Calculated properties

Compound & Space group & Functional & Result \\
\hline
monoclinic NpCu₂Li₂Se₄ & C2/m & DFT-r2SCAN & shortest Cu–Se bond length 2.43 angstrom; shortest Li–Se bond length 2.68 angstrom; shortest Np–Se bond length 2.82 angstrom \\
tetragonal Zn₄CuLa₂Si₃ & P-4m2 & DFT-r2SCAN & shortest Zn–Si bond length 2.45 angstrom; shortest Cu–Zn bond length 2.47 angstrom; shortest La–Si bond length 3.20 angstrom \\
tetragonal InZn₂Hf & P4/mmm & DFT-r2SCAN & shortest Hf–Zn bond length 2.91 angstrom; shortest Zn–In bond length 2.91 angstrom \\
orthorhombic FeSbTe & Pmn2₁ & DFT-r2SCAN & shortest Fe–Sb bond length 2.55 angstrom; shortest Fe–Te bond length 2.57 angstrom \\